First-principles data

Task: estimate the GFN1-xTB (tight binding) result for CuPt-ordered InGaP2 [R3m] (R3m order with 50% unlike pairs) (remark: doubtful: it includes the strain energy of another functional's geometry).
Answer: energy relative to the R3m ordering with 25% unlike pairs -27.62 meV atom⁻¹

Task: estimate the Stillinger-Weber (force field) result for Hg2SSe [R3m] (R3m order with 50% unlike pairs).
Answer: energy relative to the R3m ordering with 25% unlike pairs 0.006 meV atom⁻¹